KIrSe2 (space group R-3m) / optB88-vdW / m_h* (harmonic average over directions) 0.882 m₀ / Hill shear modulus 33.12 GPa / Hill Young's modulus E_H 84.32 GPa / elastic tensor component C11 139.2 GPa / elastic tensor component C12 42.98 GPa
ScAl3BN5 (space group Cm) / GGA-PBEsol / m_h* (harmonic average over directions) 1.645 m₀
Mg2AlBiO6 (space group R3) / HSE (remark: doubtful) / m_h* (harmonic average over directions) 1.881 m₀
RbHg2AlTe4 (space group I222) / MGGAC / m_h* (harmonic average over directions) 1.033 m₀
NaNbS2 (space group P-6m2), -1% (0001) biaxial strain / r²SCAN / m_h* (harmonic average over directions) 0.668 m₀ / E(ε) − E(0) 2.402 meV per atom / average in-plane normal stress (+ tensile, − compressive) -2.176 GPa
C12H9NOS2 (space group P21/c) / r2SCAN+D3(BJ) (remark: doubtful: the cell isn't fully relaxed) / m_h* (harmonic average over directions) 1.934 m₀
CsMg3ZnPAs2 (space group Pmm2), (010) in-plane biaxial strain of -1.5%, no out-of-plane cell relaxation / LDA / m_h* (harmonic average over directions) 0.369 m₀
B6As (space group R-3m), shear strain of +1.5% between the [0001] and [11-20] directions / LDA (remark: doubtful) / m_h* (harmonic average over directions) 0.781 m₀
MgLa2HfO6 (space group R-3) / GGA-PBEsol / m_h* (harmonic average over directions) 1.067 m₀
Hg2PbTe3 (space group Cmc21) / GGA-PBEsol / m_h* (harmonic average over directions) 0.535 m₀
Ag2SiSe3 (space group Cmc21) / r²SCAN / m_h* (harmonic average over directions) 0.750 m₀
cubic perovskite RbCdF3 / PBEsol+D3(BJ) (remark: doubtful) / m_h* (harmonic average over directions) 0.960 m₀